First-principles data

- interstitial O near the interface of amorphous HfO2 on amorphous Al2O3, 1.9 Å into the amorphous Al2O3 from interface 1, bonded to 1 Al + 2 Hf at charge +2, bonded to 2 Al + 1 Hf at charge -2: r²SCAN (remark: one site in one model; a metastable level in HSE06; the defect moves or rebonds away from this site; its depth differs with its charge; the same calculation in HSE06 missed its lab check) E(0/-1) − EV, with EV of amorphous HfO2 2.05 eV
- W_Hf near the a-HfO2/a-SiO2 interface, distance to interface 2 = 0.3 Å, in a-HfO2, O coordination number 7: r²SCAN (remark: one site in one model; a metastable level in HSE06; includes a wider rearrangement of the stack; not converged with the cell's size; the same calculation in HSE06 missed its lab check) E(0/-2) − EV, with EV of amorphous HfO2 3.30 eV
- N_O near the a-HfO2/a-InGa3Zn2O8 interface, at a depth of 2.3 Å in amorphous InGa3Zn2O8 from interface 1, with 2 Ga and 1 In nearest neighbors: HSE (remark: one site in one model; the glass itself may hold the carrier; includes a wider rearrangement of the stack; not converged with the cell's size; this method missed its lab check) E(0/-1) − EV, with EV of amorphous HfO2 2.04 eV, Ec − E(0/-1), amorphous HfO2 3.52 eV
- Ga_As near the HfO2/GaAs(110) interface, interface 1, upper (110) surface of GaAs adjoining HfO2: site 3.1 Å within GaAs, bonded to 4 Ga: HSE (remark: one site in one model; a metastable level; this method missed its lab check) E(0/-1) − EV, with EV of amorphous HfO2 4.30 eV, Ec − E(0/-1), amorphous HfO2 1.25 eV, -1/-2 CTL relative to the GaAs VBM 0.58 eV, E_CBM(GaAs) − ε(-1/-2) 0.66 eV, E(-1/-2) − EV, with EV of amorphous HfO2 4.04 eV, Ec − E(-1/-2), amorphous HfO2 1.52 eV